DFT results

HSE06 ΔSCF on r2SCAN+rVV10 geometries predicts that an O atom (in CH2O; bonded to C, and to Si of the surface) of reacted HCHO (inserted into a surface Si-O bond) on amorphous SiO2 surface at a coverage of 4.1 OH per nm² (at a coverage of 0.69/nm²) (remark: its lab check passed, but had no case like this; one small patch, and a learned potential made the glass; the surface is metastable, as it has a lower form; other products may be lower) has a core-level O 1s binding energy (from the vacuum level of the adsorbate-free surface, calibrated to one measured line) of 538.46 eV and a core-level O 1s binding-energy shift (relative to the substrate's own line) of 0.29 eV.

HSE06 ΔSCF on r2SCAN+rVV10 geometries predicts that a surface O atom (bonded to 3 Hf, and to Hf of the adsorbate; 1.0 Å below the adsorbate-free surface's top heavy atom) beside the adsorbed product of the step (O)2Hf(NEtMe)2* + H2O → (O)2Hf(NEtMe)(OH)* + HNEtMe (earlier: Hf(NEtMe)4 binds at O-H and loses NEtMe as HNEtMe, then the grafted group loses NEtMe as HNEtMe to another O-H) on hydroxylated monoclinic HfO2(-111), with 2.3 terminal OH and 2.3 bridging OH per nm² (coverage 0.76 per nm²) (remark: its lab check passed, but had no case like this; the product may have lower forms) has a core-level O 1s binding energy (from the vacuum level of the adsorbate-free surface, calibrated to one measured line) of 535.39 eV and a core-level O 1s binding-energy shift (relative to the substrate's own line) of 0.19 eV.

HSE06 ΔSCF on r2SCAN+rVV10 geometries predicts that surface-hydroxylated bixbyite-structured In2O3(111) bearing 3.4 bridge-bonded OH per nm² has a core-level O 1s binding energy (interior line, about 4 Å deep, from the vacuum level, calibrated to one measured line) of 533.83 eV.

PBEsol ΔSCF on r2SCAN+rVV10 geometries gives an O atom (in C2H4O2; bonded to C, and to Si of the surface) of reacted acetic acid (inserted into a surface Si-Si bond) on H-terminated Si(100)-(2×1) (one H per dimer atom) (at a coverage of 0.85/nm²) (remark: other products may be lower) a core-level O 1s binding energy (from the vacuum level of the adsorbate-free surface, calibrated to one measured line) of 536.48 eV.

PBEsol ΔSCF on r2SCAN+rVV10 geometries predicts that a surface O atom (bonded to 2 Al, and to Si of the adsorbate; 0.2 Å above the adsorbate-free surface's top heavy atom) beside reacted SiH4 (split into SiH3 (on Al and O) and H (on Al)) on pristine (0001) facet of α-phase Al2O3 (at a coverage of 0.73/nm²) (remark: its lab check passed, but had no case like this; other products may be lower) has a core-level O 1s binding energy (from the vacuum level of the adsorbate-free surface, calibrated to one measured line) of 537.29 eV and a core-level O 1s binding-energy shift (relative to the substrate's own line) of 1.82 eV.

r2SCAN ΔSCF on r2SCAN+rVV10 geometries gives a surface O atom (bonded to 3 Mo, and to Hf of the adsorbate; 0.1 Å above the adsorbate-free surface's top heavy atom; one of 2 alike) beside intact adsorbed HfF4 on Mo(110)-(2×1) with 0.5 ML of O in threefold hollow sites (at a coverage of 0.89/nm²) (remark: its lab check passed, but had no case like this) a core-level O 1s binding energy (from the Fermi level, calibrated to one measured line) of 530.64 eV.

PBEsol ΔSCF on r2SCAN+rVV10 geometries gives a surface O atom (bonded to 3 Ti; 1.9 Å below the surface's top heavy atom; one of 9 alike) of fluorinated anatase TiO2(001), with 4.7 terminal F per nm² (remark: its lab check passed, but had no case like this; the real surface's full reconstruction is left out) a core-level O 1s binding energy (from the vacuum level, calibrated to one measured line) of 536.67 eV and a core-level O 1s binding-energy shift (relative to the substrate's own line) of 0.06 eV.

PBEsol ΔSCF on r2SCAN+rVV10 geometries gives an O atom (in C5HF6O2; bonded to C, and to Zn of the surface) of reacted hexafluoroacetylacetone (enol) (split into C5HF6O2 (on In and Zn) and H (on O)) on clean surface of InGaZnO4 in the amorphous phase (at a coverage of 0.86/nm²) (remark: its lab check passed, but had no case like this; one small patch, and a learned potential made the glass; other products may be lower) a core-level O 1s binding energy (from the vacuum level of the adsorbate-free surface, calibrated to one measured line) of 538.18 eV and a core-level O 1s binding-energy shift (relative to the substrate's own line) of 2.09 eV.

PBEsol ΔSCF on r2SCAN+rVV10 geometries gives an O atom (in ClMoO2; bonded to Mo) of reacted MoO2Cl2 (split into ClMoO2 (on O and Y) and Cl (on Y)) on Y2O3(111) (bixbyite, clean surface) (at a coverage of 0.52/nm²) (remark: its lab check passed, but had no case like this; other products may be lower) a core-level O 1s binding energy (from the vacuum level of the adsorbate-free surface, calibrated to one measured line) of 535.57 eV and a core-level O 1s binding-energy shift (relative to the substrate's own line) of 1.52 eV.